Calculated properties

cubic ScAgCuMg (F$\bar{4}$3m) by HSE06 => ΔE$_f$ -0.22 eV/atom
cubic Mo$_6$IrCu (Pm$\bar{3}$) by HSE06 (remark: doubtful: it includes the strain energy of another functional's geometry) => ΔE$_f$ 0.10 eV/atom
trigonal Pd$_2$AuIn$_3$ (P$\bar{3}$m1) by SevenNet-0 (machine-learned potential) => ΔE$_f$ -0.37 eV/atom
BaIrRh (Imma) by MS-B86bl => ΔE$_f$ 0.00 eV/atom
orthorhombic LaScS$_3$ (Cmcm) by revTPSS (remark: doubtful: it includes the strain energy of another functional's geometry) => ΔE$_f$ -2.17 eV/atom
InAlO3 (R3c) by r2SCAN => ΔE$_f$ -2.56 eV/atom
tetragonal RuNiGe (P4/nmm) by r²SCAN+rVV10 => ΔE$_f$ -0.14 eV/atom
HfSnO4 (C2/m) by HSE06+D3(BJ) => ΔE$_f$ -2.40 eV/atom
tetragonal AgLaRu$_2$Ge$_2$ (P4mm) by PBEsol => ΔE$_f$ -0.43 eV/atom
tetragonal Hg$_2$Zn$_3$S$_4$Se (I$\bar{4}$m2) by PET-MAD-S 1.6 (machine-learned potential) => ΔE$_f$ -0.68 eV/atom
AuCN (P6mm) by RPA@r²SCAN => ΔE$_f$ 0.45 eV/atom
Hg6BeS2Se5 (R3m) by MACE-MPA-0+D3(BJ) (machine-learned potential) => ΔE$_f$ -0.22 eV/atom